Simulation summary

amorphous Si3N4 at surface coverages of 4.3 nm⁻² for NH2 and 4.3 nm⁻² for NH, band of the scissor of NH2 bonded to Si (2 modes per cell) at the reacting site after the step N-H* + Hf(NMe2)4 → N-Hf(NMe2)3* + HNMe2, cell covering 1.2 square nanometres
functional: PBEsol
remark: not checked against measurements; one small patch, and a learned potential made the glass; the product may have lower forms; rough, from few k-points
total in-plane IR intensity per cell (both components added): 120 km/mol

α-cristobalite SiO2(101) slab bearing 4.9 single silanols (≡Si-OH) per square nanometer of surface, band of the Si-O stretch of O bonded to Hf and Si (mixed with the Hf-O stretch of O bonded to Hf and Si; one mode per cell) at the reacting site before the step O-HfCl3* + iPrOH → O-HfCl2(OiPr)* + HCl (earlier: HfCl4 binds at O-H and loses Cl as HCl), cell covering 1.6 square nanometres
functional: PBEsol
remark: not checked against measurements; rough, from few k-points
total in-plane IR intensity per cell (both components added): 210 km/mol

adsorbate-free Si(111)-2×2 surface with adatoms, band of the antisymmetric Si-H stretch of SiH2 bonded to C and Si (one mode per cell) at the reacting site after the step SiH3CH3(g) → SiH2CH3* + H* (at an adatom and the nearest rest atom (bare Si and bare Si)), cell covering 1.5 square nanometres
functional: PBEsol
remark: not checked against measurements; the product may have lower forms
absolute IR intensity A per cell (E-field perpendicular to the surface): 0.1 km/mol

a-InGaZnO4 (6.9 OH/nm²), band of the O-H stretch of hydrogen-bonded OH bonded to Ga and In (one mode per cell) at the reacting site before the step O-H* + WF6 → O-WF5* + HF, cell covering 1.2 square nanometres
functional: rev-vdW-DF2
remark: not checked against measurements; one small patch, and a learned potential made the glass
absolute IR intensity A per cell (E-field perpendicular to the surface): 7.7 km/mol